DFT results

According to r2SCAN meta-GGA, Fe2BiO in I41/amd has an average interband ε2 from 800 to 2500 nm of 33.5, a spectrally averaged (700–1350 nm) volume-normalised absorption of a small nanosphere in water of 4.4 μm² per μm³ and a spectrally averaged (400–700 nm) volume-normalised absorption of a small nanosphere in water of 14.3 μm² per μm³.
At the r2SCAN meta-GGA level, Nb₅Te₄ in I4/m, tetragonal shows an average interband ε2 from 800 to 2500 nm of 35.7, a spectrally averaged (700–1350 nm) volume-normalised absorption of a small nanosphere in water of 6.5 μm² per μm³ and a spectrally averaged (400–700 nm) volume-normalised absorption of a small nanosphere in water of 15.2 μm² per μm³.
According to r2SCAN meta-GGA, Pt₂AlSi₃ in P4̄m2, tetragonal has an average interband ε2 from 800 to 2500 nm of 22.0, a spectrally averaged (700–1350 nm) volume-normalised absorption of a small nanosphere in water of 7.8 μm² per μm³ and a spectrally averaged (400–700 nm) volume-normalised absorption of a small nanosphere in water of 22.0 μm² per μm³.
According to r2SCAN meta-GGA, VRu₂Rh₈Ir in P4/mmm, tetragonal has an average interband ε2 from 800 to 2500 nm of 111.7, a spectrally averaged (700–1350 nm) volume-normalised absorption of a small nanosphere in water of 1.6 μm² per μm³ and a spectrally averaged (400–700 nm) volume-normalised absorption of a small nanosphere in water of 6.1 μm² per μm³.
At the r2SCAN meta-GGA level, TiVRe₂ in Fm3̄m, cubic shows an average interband ε2 from 800 to 2500 nm of 29.5, a spectrally averaged (700–1350 nm) volume-normalised absorption of a small nanosphere in water of 4.3 μm² per μm³ and a spectrally averaged (400–700 nm) volume-normalised absorption of a small nanosphere in water of 10.7 μm² per μm³.
According to r2SCAN meta-GGA, Na5Ca3Pd in P-62m has an average interband ε2 from 800 to 2500 nm of 22.2, a spectrally averaged (700–1350 nm) volume-normalised absorption of a small nanosphere in water of 3.3 μm² per μm³ and a spectrally averaged (400–700 nm) volume-normalised absorption of a small nanosphere in water of 97.6 μm² per μm³.
At the r2SCAN meta-GGA level, Ta₂Ni₃Si in P6₃/mmc, hexagonal shows an average interband ε2 from 800 to 2500 nm of 41.9, a spectrally averaged (700–1350 nm) volume-normalised absorption of a small nanosphere in water of 3.8 μm² per μm³ and a spectrally averaged (400–700 nm) volume-normalised absorption of a small nanosphere in water of 13.1 μm² per μm³.
At the r2SCAN meta-GGA level, Mg₂TiTaWN₅ in P6₃mc, hexagonal shows an average interband ε2 from 800 to 2500 nm of 5.5, a spectrally averaged (700–1350 nm) volume-normalised absorption of a small nanosphere in water of 11.3 μm² per μm³ and a spectrally averaged (400–700 nm) volume-normalised absorption of a small nanosphere in water of 15.5 μm² per μm³.
According to r2SCAN meta-GGA, RhPdAl₂ in Fm3̄m, cubic has an average interband ε2 from 800 to 2500 nm of 9.9, a spectrally averaged (700–1350 nm) volume-normalised absorption of a small nanosphere in water of 6.6 μm² per μm³ and a spectrally averaged (400–700 nm) volume-normalised absorption of a small nanosphere in water of 29.6 μm² per μm³.
According to r2SCAN meta-GGA, DyNi₄Cd in F4̄3m, cubic has an average interband ε2 from 800 to 2500 nm of 51.3, a spectrally averaged (700–1350 nm) volume-normalised absorption of a small nanosphere in water of 3.9 μm² per μm³ and a spectrally averaged (400–700 nm) volume-normalised absorption of a small nanosphere in water of 21.1 μm² per μm³.
At the r2SCAN meta-GGA level, TiRuGe in P-62m shows an average interband ε2 from 800 to 2500 nm of 27.7, a spectrally averaged (700–1350 nm) volume-normalised absorption of a small nanosphere in water of 4.1 μm² per μm³ and a spectrally averaged (400–700 nm) volume-normalised absorption of a small nanosphere in water of 10.1 μm² per μm³.
At the r2SCAN meta-GGA level, Cu₃₇Ga₉Si₆ in R3m, rhombohedral shows an average interband ε2 from 800 to 2500 nm of 63.3, a spectrally averaged (700–1350 nm) volume-normalised absorption of a small nanosphere in water of 2.8 μm² per μm³ and a spectrally averaged (400–700 nm) volume-normalised absorption of a small nanosphere in water of 13.4 μm² per μm³.
At the r²SCAN+rVV10 level, vanadium carbide in P6₃/mmc, hexagonal shows an average interband ε2 from 800 to 2500 nm of 46.8, a spectrally averaged (700–1350 nm) volume-normalised absorption of a small nanosphere in water of 4.9 μm² per μm³ and a spectrally averaged (400–700 nm) volume-normalised absorption of a small nanosphere in water of 12.2 μm² per μm³.
At the r2SCAN meta-GGA level, MgSb₂O in Pmna, orthorhombic shows an average interband ε2 from 800 to 2500 nm of 55.0, a spectrally averaged (700–1350 nm) volume-normalised absorption of a small nanosphere in water of 1.7 μm² per μm³ and a spectrally averaged (400–700 nm) volume-normalised absorption of a small nanosphere in water of 8.1 μm² per μm³.
According to r2SCAN meta-GGA, Ba₂LaZnTe₂ in P3̄m1, trigonal (wavelength: 633, thickness: 10) has an average interband ε2 from 800 to 2500 nm of 13.2.
At the r2SCAN meta-GGA level, BaHf₂N₃ in P3̄m1, trigonal shows an average interband ε2 from 800 to 2500 nm of 9.8, a spectrally averaged (700–1350 nm) volume-normalised absorption of a small nanosphere in water of 25.0 μm² per μm³ and a spectrally averaged (400–700 nm) volume-normalised absorption of a small nanosphere in water of 9.4 μm² per μm³.
At the r2SCAN meta-GGA level, Li₄CuZnSi₂ in P6̄m2, hexagonal shows an average interband ε2 from 800 to 2500 nm of 12.7, a spectrally averaged (700–1350 nm) volume-normalised absorption of a small nanosphere in water of 8.7 μm² per μm³ and a spectrally averaged (400–700 nm) volume-normalised absorption of a small nanosphere in water of 14.4 μm² per μm³.
According to r2SCAN meta-GGA, Li₃NiS₈ in R3̄, rhombohedral has an average interband ε2 from 800 to 2500 nm of 13.3, a spectrally averaged (700–1350 nm) volume-normalised absorption of a small nanosphere in water of 14.3 μm² per μm³ and a spectrally averaged (400–700 nm) volume-normalised absorption of a small nanosphere in water of 22.8 μm² per μm³.